- gaseous InMe(OH)2, name: dihydroxo(methyl)indium: binary-encounter-Bethe (BEB) theory on Hartree-Fock orbitals with an ωB97M-V threshold (remark: this method missed its lab check) peak total electron-impact ionization cross section 10.2 Å²
- chlorinated monoclinic HfO2(-111), with 2.3 terminal Cl and 6.9 bridging Cl per nm², one impact of a neutral 25 eV Ar atom, incident along the normal, aimed at a point 0.1 Å from the middle of the widest gap between the top atoms, on a line that passes 0.14 Å from O 0.6 Å below the top and 1.89 Å from Hf 0.1 Å below the top, slab at 0 K: r²SCAN molecular dynamics (remark: the total energy wasn't well conserved; one trajectory, not a mean) greatest recoil energy of any of the slab's O atoms 7.75 eV, greatest recoil energy of any of the slab's Hf atoms 1.84 eV, greatest recoil energy of any of the slab's Cl atoms 1.26 eV
- amorphous gallium zinc oxide with an atomic Ga:Zn ratio of 5:1, O atom (bonded to 2 Ga and 1 Zn; 3.62 Å from the defect) at interstitial H (charge -1; as a hydroxyl; nearest metals Ga at 2.3 Å, Ga at 2.4 Å, Ga at 2.6 Å, Ga at 2.7 Å and Zn at 3.1 Å): r2SCAN (remark: not checked against measurements; a learned potential made the glass; metals trap two of the electrons; without the cell's charged background, about 0.2 eV higher per unit of positive charge; with the core hole its sign may differ) initial-state O 1s binding-energy shift (relative to its element's mean in the defect-free film) -0.58 eV, initial-state O 1s binding-energy shift (relative to the same atom without the defect) 0.04 eV
- isolated Mo adatom on Al(111) with 25% Ag in the top layer: transition-state theory on RPBE with r²SCAN+rVV10's prefactor (remark: not checked against measurements; the search for paths was incomplete; a lower route may have been missed; a lower site may have been missed; the adatom is metastable, as it's lower once it enters or rearranges the surface; functionals disagree on its spin; the added element's arrangement is assumed) rate per path of hopping in the easiest direction (25 °C) 290000 s⁻¹, rate per path of hopping in the easiest direction (100 °C) 7.9e+06 s⁻¹, rate per path of hopping in the easiest direction (250 °C) 3.4e+08 s⁻¹, rate per path of hopping in the easiest direction (400 °C) 2.7e+09 s⁻¹
- amorphous phase of In-Ga-Zn-O with 1:3:2 cation stoichiometry, O atom (bonded to 1 In, 1 Ga and 2 Zn; 3.38 Å from the defect) at an O vacancy holding one H (charge +1; as H on metal; the missing O was bonded to 2 In, 1 Ga and 1 Zn; nearest metals In at 2.0 Å, Zn at 2.1 Å, In at 2.4 Å, Ga at 3.0 Å and Ga at 3.3 Å): r2SCAN (remark: such values missed their lab check; a learned potential made the glass) quadrupole coupling C_Q of ¹⁷O 3.39 MHz, field-gradient asymmetry η 0.48
- amorphous Zr2Al2O7, reaction Zr-O + H2 → Zr-H + H-O of one molecule with one Zr-O bond, at one 2.16 Å bond picked as typical, with the attacked Zr bonded to 6 O, and the leaving O to 1 Al and 2 Zr at angles of 117° and 125° to the bond: PBE0-D3(BJ) on r²SCAN+rVV10 geometries (remark: barely checked against measurements; a learned potential made the glass; other bonds change too; probably about 0.2 eV too low, to judge by coupled cluster on molecules; the search is unsure in glasses with a metal; the attacked bond doesn't fully break) transition-state energy (relative to the free gas and the empty glass) 2.24 eV, activation barrier (from the molecule's lowest state beside the bond) 1.54 eV
- single Ti atom adsorbed on Ru(0001) at a biaxial strain of −1.5%: RPBE (remark: the same calculation in r2SCAN+rVV10 missed its lab check on metal adatoms) adsorption energy from the free atom (negative if bound) -5.545 eV
- all-amorphous HfO2-on-InGa3Zn2O8 stack, O atom (bonded to 3 Hf at 2.05 to 2.12 Å; 5.5 Å into the amorphous HfO2 from the interface) in a stack: PBEsol ΔSCF on HSE06 geometries (remark: atoms' shifts narrowly missed their lab check; one small model of the interface) core-level O 1s binding-energy shift (relative to the mean line inside the amorphous HfO2) -0.10 eV, initial-state part of the O 1s shift (relative to the mean line inside the amorphous HfO2) -0.08 eV, final-state (screening) part of the O 1s shift (relative to the mean line inside the amorphous HfO2) -0.02 eV
- β-Si3N4(0001) with NH2 and NH coverages of 6.0 and 6.0 nm⁻², band of the Si-N stretch of NH2 bonded to Si (mixed with the motion of the slab's own bonds; the lower in wavenumber of 2 such; one mode per cell) at the reacting site after the step Ru(dmbd)(CO)3 → Ru(dmbd)(CO)2* + CO (dmbd = 2,3-dimethylbutadiene), cell covering 1.5 square nanometres: rev-vdW-DF2 (remark: not checked against measurements; the product may have lower forms) infrared intensity (per cell, field normal to the surface) 17 km/mol
- amorphous phase of In-Ga-Zn-O with 5:1:3 cation stoichiometry, Zn atom (bonded to 5 O; 3.93 Å from the defect) at an O vacancy holding one H (charge -1; as H on metal; the missing O was bonded to 3 In and 1 Zn; nearest metals In at 2.0 Å, In at 2.0 Å, Zn at 2.3 Å, In at 2.5 Å and In at 3.7 Å): LAK on r²SCAN geometries (remark: such values missed their lab check; a learned potential made the glass; it may ionize in a larger cell; metals trap two of the electrons, and in HSE06 such forms are almost never as stable as charge +1) quadrupole coupling C_Q of ⁶⁷Zn 17.0 MHz
- threefold-coordinated Ga atom with one dangling bond and three N neighbours, near the interface between Al2O3 and Al0.25Ga0.75N(0001), 0.9 Å into the Al0.25Ga0.75N from interface 1, the Ga face, (0001), of Al0.25Ga0.75N against Al2O3, total charge 0, reaction: Ga-H → bare Ga + H on a nearby anion: r2SCAN (remark: one path at one site in one model; only H's modes are counted; not checked against measurements) zero-point correction to the forward barrier (with hydrogen) -0.045 eV, zero-point correction to the forward barrier (with deuterium) -0.032 eV, zero-point correction to the reverse barrier (with hydrogen) -0.130 eV, zero-point correction to the reverse barrier (with deuterium) -0.092 eV, zero-point correction to the reaction energy (with hydrogen) 0.085 eV, zero-point correction to the reaction energy (with deuterium) 0.060 eV
- bare WC(0001), ending in W, ordered monolayer of the thiol C12H26S (R-SH → RS* + ½ H2, R = dodecyl), surface density 3.9 molecules per nm², 2 in each cell: optB88-vdW on rev-vdW-DF2 geometries (remark: not checked against measurements; noisy by about 0.05 eV) work function of the uncoated surface 5.10 eV
- C at the Σ9 (114)[1-10] symmetric tilt grain boundary in fcc Rh, interstitial, 0.82 solute atoms per nm²: r2SCAN shortest C-Rh distance 1.99 Å, Bader charge of the C solute -0.59 e, expansion normal to the boundary, relative to the clean one 0.05 Å
- NH2NH adsorbed on Ir(111) precovered with 1.9 hfac per nm², 1.61 nm² cell, hfac: hexafluoroacetylacetonate: rev-vdW-DF2 (remark: this method missed its lab check on clean surfaces) formation energy (against NH3(g) and H2(g)) 0.10 eV
- CH on Ni-terminated δ-Ni2Si(100) (b < a < c setting) with 13.4 Si nm⁻² preadsorbed, 1.05 nm² of surface per periodic cell: rev-vdW-DF2 net Bader charge on the adsorbate -1.88 e, work function change on adsorption -0.22 eV, highest harmonic wavenumber of the adsorbate 2996 cm-1
- α-cristobalite SiO2(101) with 4.9 single silanols per nm², band of the Si-O stretch of OH bonded to Si (mixed with the bend of OH bonded to Si; motion of the slab's own bonds; the lower in wavenumber of 2 such; 2 modes per cell) at the reacting site before the step O-SiMe3* + SiH(NMe2)3 → O-SiH(NMe2)2* + SiMe3(NMe2) (earlier: SiMe3(NMe2) binds at O-H and loses NMe2 as HNMe2), 1.6 nm² cell: r²SCAN+rVV10 (remark: such values missed their lab check in r2SCAN+rVV10) harmonic wavenumber of the band's lowest mode 892 cm-1, harmonic wavenumber of the band's highest mode 910 cm-1, harmonic wavenumber (as seen by a field normal to the surface) 907 cm-1, harmonic wavenumber (as seen by a field parallel to the surface) 897 cm-1
- rhombohedral indium gallium zinc oxide in R3m, #160, Be_In, ordered structure, charge state -1, off-center Be, free-carrier scattering neglected, defect concentration 1 × 10²⁰ cm⁻³: HSE06 (partly with r²SCAN force constants) + T-matrix and Boltzmann transport (remark: the same calculation in r2SCAN missed its lab check on dopants that give free carriers; the defect's scattering is probably a little low; the real, disordered material conducts heat much less well) mean phonon-defect scattering rate (1.5 THz) 2.4 ns⁻¹
- C-doped Pca2₁ ZrO2 with C substituting on 1.56% of the anion sublattice and compensating O vacancies on 1.56% of O sites, unstrained Zr32CO62 supercell: r²SCAN+rVV10 effective coordination number of Zr 6.6, mean bond length of Zr 2.147 Å, effective coordination number of O 3.4, mean bond length of O 2.145 Å, effective coordination number of C 3.9, mean bond length of C 2.198 Å
- α-aluminum oxide, Fe_i, neutral defect with 2 unpaired electrons, concentration 1 × 10²⁰ cm⁻³: r²SCAN + T-matrix and Boltzmann transport (remark: this method missed its lab check; leaves out scattering by the defect's spin or reorientation) mean phonon-defect scattering rate from the force-constant change alone (2 THz) 4.5 ns⁻¹, mean phonon-defect scattering rate from the force-constant change alone (3 THz) 31 ns⁻¹, mean phonon-defect scattering rate from the force-constant change alone (4 THz) 140 ns⁻¹, mean phonon-defect scattering rate from the force-constant change alone (6 THz) 220 ns⁻¹, mean phonon-defect scattering rate from the force-constant change alone (8 THz) 180 ns⁻¹, mean phonon-defect scattering rate from the force-constant change alone (12 THz) 150 ns⁻¹
- TiSi2 in Cmcm, Nb migration by the vacancy mechanism, on Ti's site, paired with a vacancy of Ti, axes a < c < b: r2SCAN Bader charge of Nb (at the transition state) 0.93 e, magnetic moment of Nb (at the transition state) 0 μB, relaxation volume (at the transition state) 13.1 Å³, shortest Nb-Si distance (at the transition state) 2.59 Å, shortest Nb-Ti distance (at the transition state) 3.36 Å
- reaction Mo(CH2CHCH2)Cp(CO)2* → Mo(CH2CHCH2)(CO)2* + (Cp)* on Mo(321) precovered with 1.8 CH2CHCH2 per nm², 1.67 nm² of surface per periodic cell: optB88-vdW//rev-vdW-DF2 (remark: the same calculation in rev-vdW-DF2 missed its lab check on clean surfaces' barriers; the layer rearranges into a higher form than its reference, and a lower one may exist; an adsorbate's ring lies on the surface, and has nearly left its metal; the search may have missed a lower arrangement of the layer) activation barrier from the adsorbed reactant 0.60 eV
- antiferrodistortive STO, Hg_Ti, charge -1, spin 1/2, about C1 symmetry, nucleus: O with 1 Ti at 1.87 Å, 1 Hg at 2.12 Å and 3 Sr at 2.54 to 3.04 Å, 2.12 Å from the atom with the most spin, mean of 2 alike: HSE06 (remark: this charge is never the stable one; some of the distortion may be the host's own) isotropic ¹⁷O hyperfine coupling a -56.3 MHz, axial ¹⁷O hyperfine coupling b (A∥ = a + 2b) -24.3 MHz, quadrupole coupling eQVzz/h of ¹⁷O -5.45 MHz, field-gradient asymmetry η 0.05, net spin on the atom (in its Voronoi cell) 0.144 electrons, net s spin on the atom (in its PAW sphere) 0.008 electrons
- adsorbate-free Pt(111), C atom (in C2H5; bonded to 3 H and C; one of 2 alike) of the adsorbed product of the step ZnEt* → Zn* + Et* (earlier: ZnEt2 dissociates at its bond to Et), 0.94 nm⁻² coverage: PBEsol ΔSCF on r²SCAN+rVV10 geometries (remark: its lab check passed, but had no case like this; the program warned about the relaxation's electronic state; the product may have lower forms) core-level C 1s binding energy (from the Fermi level, calibrated to one measured line) 283.65 eV
- wurtzite ZnO doped with 33.3% Co on the cation sites, σ = 0, monodomain, single SQS configuration, Zn32Co16O48: HSE06 (remark: the same calculation in r2SCAN+rVV10 missed its lab check; an electronic state is unsure) piezoelectric constant d33 9.5 pm/V, piezoelectric constant d31 -4.5 pm/V, piezoelectric constant d15 -9.6 pm/V, piezoelectric constant d33,f of a clamped film (along c) 4.95 pm/V
- reaction Ni(dmap)2(g) + 3/2 [Al(CH3)2Cl]2(g) → NiAl(s) + 1/2 Al(dmap)(CH3)2(g) + 3/2 Al(dmap)Cl2(g) + 5 CH3(g), dmap: 1-dimethylamino-2-propoxide: CCSD(T) with measured sublimation enthalpies and rev-vdW-DF2's formation energy of the solid reaction enthalpy at 298 K 5.24 eV
- SiHCl3(a) → SiCl3(a) + H(a) on Si-terminated Mo3Si(110) predosed to a coverage of 14.8 F atoms/nm², 1.35 nm² of surface per periodic cell: r²SCAN+rVV10//rev-vdW-DF2 (remark: not checked against measurements; the surface itself rearranges; the layer rearranges into a lower form than its reference; the layer rearranges into a higher form than its reference, and a lower one may exist; the layer has a lower arrangement that the search missed; may include a further rebuilding of the surface) reaction energy (each species adsorbed separately) -0.23 eV
- sinoite (disilicon dinitride oxide), P_Si–P_Si, charge +1, spin 1/2, about C1 symmetry, nucleus: N with 1 P at 1.67 Å and 2 Si at 1.75 Å, 1.67 Å from the atom with the most spin: HSE06 (remark: this charge is never the stable one) isotropic ¹⁴N hyperfine coupling a 29.3 MHz, axial ¹⁴N hyperfine coupling b (A∥ = a + 2b) 3.53 MHz, quadrupole coupling eQVzz/h of ¹⁴N -2.92 MHz, field-gradient asymmetry η 0.62, net spin on the atom (in its Voronoi cell) 0.069 electrons, net s spin on the atom (in its PAW sphere) 0.010 electrons
- hexagonal silicon carbide in P6_3mc, #186, He interstitial at the Si-core 90° basal Shockley partial dislocation, 4H polytype, Burgers vector 1/3⟨1-100⟩, line along ⟨11-20⟩, glide plane (0001), core structure: glide set, with the double-period reconstruction, one defect per 12.3 Å of line: dielectric-dependent r²SCAN hybrid on r²SCAN geometries (remark: the same calculation in r2SCAN missed its lab check in Si) binding energy to the dislocation (positive if they attract, charge 0) 0.59 eV
- wurtzite gallium(III) nitride in P6_3mc, #186, Li_Ga–Mn_Ga, Cs geometry, charge q = -2: HSE06 at r²SCAN's lattice mean distance from Li to 3 N neighbours (for the defect's Li) 2.026 Å
- am-Ga2O3, Ga atom (bonded to 6 O; 3.47 Å from the defect) at an O vacancy with one H 2.9 Å away (charge -1; as H on metal; the missing O was bonded to 3 Ga; the metals nearest to the vacant site are Ga at 1.3 Å, Ga at 1.6 Å, Ga at 2.6 Å, Ga at 3.5 Å and Ga at 3.5 Å): LAK on r²SCAN geometries (remark: such values missed their lab check; a learned potential made the glass; metals trap two of the electrons) quadrupole coupling C_Q of ⁷¹Ga -7.6 MHz
- cubic ruthenium monosilicide in Pm-3m, #221, bound Br–vacancy pair, with the vacancy on the Ru site,, Br coordinated by 8 Si and 4 Ru, vacancy formation energy included, Br from HBr releasing H2, removed Ru referenced to elemental Ru: r²SCAN+rVV10 on rescaled r²SCAN geometries (remark: not checked against measurements) solution energy (without zero-point energy) 8.31 eV, solution energy (with zero-point energy from r2SCAN) 8.31 eV
- bare W(110), reaction O2 → O* + O* (dissociative adsorption), 1.13 nm² cell: rev-vdW-DF2//r²SCAN+rVV10 (remark: not checked against measurements) reaction energy (from the separated reactants to the product) -7.38 eV, reaction energy (from the separated reactants to the product, at the best site found) -8.55 eV